First-principles data

Compound, Space group, Case, Theory, Remark, Result
trisilicon tetranitride, -, "recoiling N atom, β-Si3N4 structure, on a threefold axis, bonded to 3 Si, 182-atom cell at 0 K, kicked about 3° off [11-20], 22° from pointing at a bonded neighbour, on a line that passes 0.2 Å from the N atom 4.8 Å ahead, one trajectory after a recoil of 32.6 eV", RPBE on r2SCAN geometries, not checked against measurements, maximum potential energy along the trajectory relative to the perfect crystal 23.89 eV
gaseous In(C9H19N2)2Cl (C9H19N2 has SMILES CCC(=NC(C)C)[N-]C(C)C), -, "from the crystal with space group C2/c, 2 formula units per primitive cell, hypothetical packing copied from the Al analogue", rev-vdW-DF2, -, dipole moment μ 5.48 D; average In–Cl bond length 2.404 Å; average In–N bond length 2.239 Å
"hydroxylated monoclinic HfO2(-111), with 2.3 terminal OH and 2.3 bridging OH per nm²", -, "C atom (in C2H5Zn; bonded to 3 H and C) of the adsorbed product of the step O-H* + ZnEt2 → O-ZnEt* + C2H6, coverage 0.76 per nm²", HSE06 ΔSCF on r2SCAN+rVV10 geometries, not checked against measurements; the product may have lower forms, core-level C 1s binding-energy shift (relative to C bonded to 3 H and C in gaseous ZnEt2) -0.91 eV
aqueous equilibrium [Al(H2O)6]³⁺ + C6H5O7³⁻ ⇌ [Al(C6H5O7)(H2O)3] + 3 H2O, -, "ligand, in any protonation state: citrate", r2SCAN-D4/SMD//B3LYP-D4 with no outer waters, the same calculation in ωB97M-V/SMD missed its lab check; the method's mean absolute error on like measurements is 8.8 log units, log K for binding at 25 °C 35.1
isolated Sn⁰–Hf⁰ atom pair, -, lowest electronic state found, scalar-relativistic r2SCAN, -, energy difference ΔE between the second-lowest and lowest electronic configurations found at a separation of 1 Å 0.30 eV; energy difference ΔE between the second-lowest and lowest electronic configurations found at a separation of 1.1 Å 0.19 eV; energy difference ΔE between the second-lowest and lowest electronic configurations found at a separation of 1.2 Å 0.03 eV; energy difference ΔE between the second-lowest and lowest electronic configurations found at a separation of 1.3 Å 0.26 eV; energy difference ΔE between the second-lowest and lowest electronic configurations found at a separation of 1.4 Å 0.21 eV; energy difference ΔE between the second-lowest and lowest electronic configurations found at a separation of 1.5 Å 0.07 eV
gas-phase reaction C6H6 → cyclo[CCHCHCHCHCH] + H, -, -, rev-vdW-DF2//PBE0-D3(BJ), -, 298 K enthalpy of reaction 464.6 kJ mol⁻¹
wurtzite CoO(0001) with 5.7 bridging OH per nm² (a model of cobalt's native oxide), -, "reaction O-H* + MoO2Cl2 → O-MoO2Cl* + HCl, 1.40 nm² cell", HSE06-D3(BJ)//r2SCAN+rVV10, not checked against measurements; other bonds change too, energy of the separated products relative to the separated reactants -1.50 eV
substitutional N on the O site in amorphous In-Zn-O (In:Zn = 2:1), -, "at an O site originally bonded to Zn at 1.96 Å, Zn at 2.04 Å, In at 2.13 Å, In at 2.20 Å", HISS, "a learned potential made the glass; not checked against measurements, and a related check on crystals missed; a single hole may be bound too weakly; one site in one model", effective correlation energy U_eff -0.31 eV
clean (100) surface of TiN, -, "Cl atom (bonded to Mo, and to Ti of the surface; one of 4 alike) of intact adsorbed MoCl5, coverage 0.86 per nm²", r2SCAN ΔSCF on r2SCAN+rVV10 geometries, not checked against measurements; may be in another magnetic state, "Cl 2p3/2 binding energy plus the adsorbate-free surface's work function minus the 2p3/2 binding energy of Cl bonded to H in gaseous HCl -6.07 eV; Cl 2p3/2 initial-state shift vs. H-bound Cl in HCl(g), adsorbate-free surface work function added -2.04 eV; final-state contribution to the Cl 2p3/2 core-level shift relative to Cl bonded to H in gas-phase HCl, with the work function of the adsorbate-free surface added -4.03 eV"
clean copper (111) versus OH-terminated amorphous SiO2 (4.1 OH/nm²), -, "initial uptake of pentakis(dimethylamido)tantalum after the inhibitor acetylacetone (enol) (100 Pa; a layer with a one-molecule gap in each cell wherever it stays), precursor at 10 Pa", transition-state theory on rev-vdW-DF2//r2SCAN+rVV10 (no better than guessing on published processes), "this method missed its lab check on sticking probabilities; first steps on ideal surfaces, not a film's selectivity; one patch of a glass that a learned potential made; the slab has a lower form; this approach missed its lab check on selectivity; uptake on Cu(111) may be too high", log10(R_Cu(111)/R_SiO2) for uptake at 150 °C -0.9; log10(R_Cu(111)/R_SiO2) for uptake at 250 °C -1.8; log10(R_Cu(111)/R_SiO2) for uptake at 350 °C -2.3
gas-phase dissociative electron attachment e⁻ + RuCp(SiH3)(CO) → RuCp(CO) + SiH3⁻, -, -, ωB97M-V//ωB97X-D3(BJ), not checked against measurements, 0 K thermochemical threshold energy 2.02 eV
gas-phase reaction Ge(OiPr)2 → GeH(OiPr) + Me2CO, -, -, ωB97M(2)//PBE0-D3(BJ), not checked against measurements, "molar enthalpy of reaction, Δ_rH_m, at 298 K 160.4 kJ mol⁻¹"
the aqueous cleavage of the Zr-N bond of ZrF3-NHZr(OH)3 (a cluster model of the oxidised surface of a nitride of Zr) by HF with H3O⁺, -, "3 further explicit waters, etchant at 1 mol/L, its parts already together, a path on which the metal first binds the new group", B3LYP-D4/C-PCM, "this method missed its lab check; the metal has fewer neighbors than in many solids, so may react far more easily than its film; the metal may hold too few waters; ωB97M-V's barriers on metals are below measured ones; forms with a further bridge, which can be much lower, were left out", Gibbs free energy at 25 °C of the upper point relative to the lower point (points taken from the ωB97M-V barrier) 55.4 kJ mol⁻¹
Si-doped antipolar orthorhombic Pbca ZrO2 with 6.25% of the cation sites occupied by Si, -, "clamped to the polar phase's (111) plane at +2% biaxial strain, in its own lowest orientation, one quasi-random Zr30Si2O64 cell", DFT (PBEsol), not checked against measurements, "shortest pseudocubic lattice parameter 5.074 Å; middle pseudocubic lattice parameter 5.100 Å; max(apc, bpc, cpc) 5.262 Å"
gaseous Si(iBu)F2, -, name: difluoro(isobutyl)silicon, ωB97M-V//ωB97X-D3(BJ), -, weight of Si-centered 3p orbitals in the relaxed anion's excess-electron orbital 42 %; weight of Si-centered 3s orbitals in the relaxed anion's excess-electron orbital 26 %; weight of C-centered 2p orbitals in the relaxed anion's excess-electron orbital 11 %; weight of F-centered 2p orbitals in the relaxed anion's excess-electron orbital 10 %; excess-electron orbital weight outside the occupied free-atom shells (relaxed anion) 6 %; r.m.s. radius of the attached electron's orbital in the geometry-optimised anion 1.9 Å
adsorbate-free Mo(110), -, "C atom (bonded to O and 2 C, and to 2 Mo of the surface) of intact adsorbed acetylacetone (enol), coverage 0.89 per nm²", r2SCAN ΔSCF on r2SCAN+rVV10 geometries, "its lab check passed, but had no case like this", C 1s core-level binding energy relative to EF (calibrated against one experimental peak) 286.13 eV
reaction Ru(EtCp)2* → Ru(EtCp)* + (EtCp)* on Ru(0001) precovered with 0.6 (EtCp) per nm², -, 1.59 nm² cell, harmonic transition-state theory on RPBE//rev-vdW-DF2, "DFT didn't follow the whole path; may be too fast, as any rise to the separated fragments isn't counted; the reactant is unbound in this method, so this means little", log10 kf(200 °C) in s⁻¹ -5.9; log10 kf(300 °C) in s⁻¹ -2.6; log10 kf(400 °C) in s⁻¹ -0.3
gas-phase reaction Ta(CH3O)5 → TaO(CH3O)4 + CH3, -, -, a collision-limit estimate on r2SCAN-D4//PBE0-D3(BJ) with Lindemann falloff, not checked against measurements, "log10(k_max / s⁻¹) at 300 °C in 100 Pa N2, with k_max an upper bound on the rate constant -11.1"
[Ni(C2H2N3)(H2O)5]+ in water, -, "octahedral, triplet, ligand bound by 1 ring N; ligand, in any protonation state: 1,2,3-triazole", ωB97M-V/SMD//B3LYP-D4 with 12 explicit outer waters, -, Σq_IAO(outer H2O) 0.21 e
"water molecule taken up intact or as two OH groups by an amorphous oxide of indium, gallium and zinc in the atomic ratio 5:1:6", -, "mean over sites beside voids, Fermi level at the conduction band minimum, against water vapour", r2SCAN meta-GGA, "a learned potential made the glass; not checked against measurements, and a related check on crystals missed; without dispersion", "formation energy (charge 0, as two hydroxyls) -1.17 eV; formation energy (charge 0, as a whole molecule) -0.69 eV"
rhodium aluminide, "Pm-3m, #221", "randomly placed interstitial O atoms, 2.8 per 100 lattice sites", DFT (PBEsol), -, "RMS atomic displacement from lattice sites 0.11 Å; largest principal strain against the perfect crystal at equal volume (in any cell, uncertain by up to 2 points) 1.1 %; mean coordination number (CN) of an interstitial with Al atoms 2; mean coordination number (CN) of an interstitial with Rh atoms 1.8"
splitting of Ir(CO)2(NO)⁺ in vacuum into neutral Ir(CO)2 and the NO cation, -, -, ωB97M-V//ωB97X-D3(BJ), not checked against measurements, ΔE_diss(0 K) 2.66 eV
elementary step SiHF3* → SiHF2* + F* over the silicon-terminated (021) facet of C49-phase TiSi2 (axis convention a < c < b), -, -, rev-vdW-DF2, not checked against measurements, "reaction energy E_rxn, non-interacting separate adsorbates -0.40 eV"
gas-phase reaction Nb(iPr)Cl4 → NbCl4 + iPr, -, -, PBE0-D3(BJ), not checked against measurements, "bond dissociation enthalpy at 298 K 133.3 kJ mol⁻¹; ΔrS(298 K, 1 bar) 191 J/(mol K)"